Computed values

compound, space group, theory, remark, E_form [eV/atom]
Al₂C₃, "C2/m, No. 12", PBEsol, doubtful: it relaxed to a cell whose proportions differ from the given one's by over 8%, 0.57
Al4NPBi2, Pm, HSE06, doubtful: it includes the strain energy of another functional's geometry, -0.25
Zn2OS, Pmmn, PBEsol, -, -0.93
LiIrO₂, "P3̄m1, No. 164", r2SCAN+D3(BJ)-ATM, -, -1.14